ordered HfS1.5Se0.5 (space group Fmm2, No. 42), pressure: 12 GPa / LDA / electronic DOS in a window of about ±0.2 eV centered on the Fermi energy 0.436 states/eV per atom
ScV2 (space group P6/mmm, No. 191), +3% equibiaxial strain in (0001), other strain components zero / optPBE-vdW / electronic DOS in a window of about ±0.2 eV centered on the Fermi energy 1.038 states/eV per atom / Fermi-surface average of vF 2.649 10⁵ m/s / strain energy 24.86 meV per atom / mean biaxial stress (tension positive) 7.758 GPa
Si3W2 (space group C2/m, No. 12) / PBEsol / electronic DOS in a window of about ±0.2 eV centered on the Fermi energy 0.488 states/eV per atom
La2Mg2PSb2 (space group I4/mmm, No. 139) / r²SCAN / electronic DOS in a window of about ±0.2 eV centered on the Fermi energy 0.348 states/eV per atom / isotropic shear modulus μ (Hill approximation) 36.60 GPa / VRH Young's modulus 90.29 GPa / single-crystal elastic constant C11 120.9 GPa / single-crystal elastic constant C12 36.01 GPa / single-crystal elastic constant C13 20.23 GPa
Co4PtNiAl2 (space group Cmmm) / LDA / electronic DOS in a window of about ±0.2 eV centered on the Fermi energy 1.161 states/eV per atom / spin polarization around the Fermi energy -47.34 % / largest on-site spin moment 1.135 Bohr magnetons
rock-salt InP (space group Fm-3m, No. 225) / PBEsol / electronic DOS in a window of about ±0.2 eV centered on the Fermi energy 0.526 states/eV per atom / Fermi-surface average of vF 7.596 10⁵ m/s / isotropic shear modulus μ (Hill approximation) 39.48 GPa / VRH Young's modulus 102.7 GPa / single-crystal elastic constant C11 173.4 GPa / single-crystal elastic constant C12 42.37 GPa [measured: InP (F-43m): shear modulus 34 GPa, Young's modulus 86 GPa]
CoGeRhSc (space group F-43m, No. 216), pressure: 15 GPa / MS-B86bl / electronic DOS in a window of about ±0.2 eV centered on the Fermi energy 0.285 states/eV per atom / Fermi-surface average of vF 4.989 10⁵ m/s / spin polarization around the Fermi energy 89.22 % / largest on-site spin moment 1.086 Bohr magnetons
U3Ru2NiAl3 (space group P-62m) / r²SCAN / electronic DOS in a window of about ±0.2 eV centered on the Fermi energy 1.147 states/eV per atom / spin polarization around the Fermi energy 45.47 % / largest on-site spin moment 1.903 Bohr magnetons